Formula, Symmetry, Case, Theory, Remark, Result
IrIn₆, "P4/mmm, #123", -3% biaxial strain in the (110) plane, HISS, -, volume 23.0 Å³/atom
TiAu₃, "P4/mmm, #123", -, DFT (PBEsol), -, formation energy -0.29 eV/atom
ordered GeS₀.₄Se₀.₆, "I4/mmm, #139", -, vdW-DF2, -, volume 24.9 Å³/atom
HfNbO₄, "I4̄m2, #119", -, AM05, without LO-TO splitting, highest zone-center phonon frequency 612 cm-1
Ca4NPTe, Cmcm, -, PET-OMAD-S (machine-learned potential), without LO-TO splitting, highest zone-center phonon frequency 499 cm-1
GaNbO₄ (gallium orthoniobate), "I4̄, #82", "+2% uniaxial strain along [110], other dimensions held", evGW0@PBEsol, -, computed band gap 7.29 eV
NaGaSi, P4/nmm, -, DFT-LDA, doubtful, density of states within about 0.2 eV of the Fermi level 0.130 states/eV per atom
Ru₂Al₂Ge, "P3̄m1, #164", on the lattice of Co2Al2Ge, HSE06 hybrid DFT, -, density of states within about 0.2 eV of the Fermi level 0.357 states/eV per atom
Na3BiS4, I-42m, -, evGW@r2SCAN, -, computed band gap 3.82 eV
1T-vanadium(IV) selenide, "P3̄m1, #164", "+1.6% biaxial strain in the (0001) plane, other dimensions held", SCAN, -, density of states within about 0.2 eV of the Fermi level 0.536 states/eV per atom; mean Fermi velocity 1.855 10⁵ m/s; spin polarisation near the Fermi level 84.59 %; largest spin moment on one atom 1.381 μB
GaAl3N2P2, P3m1, -, MACE-MPA-0 (machine-learned potential), -, elastic constant C44 39.37 GPa; Poisson's ratio (Hill average) 0.309; Vickers hardness (empirical estimate) 6.533 GPa; longitudinal speed of sound in a polycrystal 6.982 km/s; transverse speed of sound in a polycrystal 3.670 km/s; elastic Debye temperature 489.6 K
ordered Hg₀.₂₅Zn₀.₇₅Se₀.₂₅Te₀.₇₅, "R3m, #160", -, SevenNet-l3i5 (machine-learned potential), -, shear modulus (Hill average) 16.34 GPa; Young's modulus (Hill average) 43.38 GPa; elastic constant C11 67.32 GPa; elastic constant C12 30.58 GPa; elastic constant C13 25.97 GPa; elastic constant C33 76.93 GPa
ordered SrRu₂GeAs₀.₅P₀.₅, "Amm2, #38", -, r2SCAN meta-GGA, -, density of states within about 0.4 eV of the Fermi level 0.442 states/eV per atom; highest zone-centre vibration of the computed cell 381.9 cm⁻¹; energy of mixing from SrRu2GeP and SrRu2GeAs in the I4mm structure -1.430 meV/atom
POFCl₂, "P2₁/c, #14", at 6 GPa, r2SCAN+D3(BJ), -, lowest optical phonon at the zone centre (negative if imaginary) 67.49 cm⁻¹
LaPt2Cd2, I4/mmm, -, r2SCAN meta-GGA, -, resistivity from phonons at 300 K (in the basal plane) 23.16 μΩ cm; resistivity from phonons at 300 K (along c) 18.22 μΩ cm; electron-phonon coupling constant λ 0.446; electrons' mean free path at 300 K 7.432 nm
Co2AlGe2, P-3m1, +2% biaxial strain in the (0001) plane, SCAN, -, computed band gap 0.00 eV
MoVW₂, "F4̄3m, #216", -, HSE06 hybrid DFT, -, computed band gap 0.00 eV
Na₃Sr₃AsSb₂, "P6̄2m, #189", -, HSE06 hybrid DFT, -, density 3.940 g/cm³; mean distance to the nearest neighbour 3.159 Å; lattice constant a 8.140 Å; lattice constant c 4.776 Å; mean distance from the Sr site to its 11 nearest neighbours 3.593 Å
BaNbCuAs2, I-4m2, -, r2SCAN meta-GGA, -, computed band gap 0.00 eV
MgPt₂Zn₂Ga₂, "R3̄m, #166", -, DFT-LDA, -, density of states within about 0.2 eV of the Fermi level 0.241 states/eV per atom
CaCuTeF, "P4/nmm, #129", +1.5% biaxial strain in the (001) plane, r2SCAN meta-GGA, -, lowest optical phonon at the zone centre (negative if imaginary) 21.09 cm⁻¹
ScPtGa, P63/mmc, -, HISS+SOC, -, computed band gap 0.00 eV
TaTiMn, Imma, -, DFT (PBEsol), doubtful: it relaxed to a cell whose proportions differ from the given one's by over 8%; without LO-TO splitting, highest zone-center phonon frequency 420 cm-1
ScPt₂Al₃, "P6/mmm, #191", -, DFT (PBEsol), -, volume 16.4 Å³/atom